Computed values

According to r2SCAN, Dy5Au2Sb (space group I4/mcm) has a ρ of 10.54 g cm⁻³, an E_compound − E_competing phases of 10 meV per atom and a density of states at the Fermi level of 0.76 per eV per atom.
According to r2SCAN, MnFe6Ge (space group Fm-3m) has a ρ of 7.98 g cm⁻³, an E_compound − E_competing phases of 100 meV per atom, a cohesive energy per atom of 4.35 eV/atom and a density of states at the Fermi level of 0.68 per eV per atom.
At the r2SCAN+rVV10 level, Y2GaSn (space group Amm2) shows a ρ of 5.98 g cm⁻³, an E_compound − E_competing phases of 11 meV per atom, a cohesive energy per atom of 4.65 eV/atom and a density of states at the Fermi level of 0.64 per eV per atom.
According to r2SCAN, ScPt (space group Pnma) has a ρ of 10.77 g cm⁻³, an E_compound − E_competing phases of 14 meV per atom, a cohesive energy per atom of 6.16 eV/atom and a density of states at the Fermi level of 0.56 per eV per atom.